First-principles data

* orthorhombic Tb4Zn5Ge6 (space group Cmc21): r²SCAN nearest neighbours (Zn–Ge) 2.43 Å, nearest neighbours (Tb–Ge) 2.90 Å, nearest neighbours (Tb–Zn) 2.92 Å
* cubic GaCr5Se8 (space group F-43m): r²SCAN elastic constant (C11) 109 GPa, elastic constant (C12) 59.0 GPa, elastic constant (C44) 37.6 GPa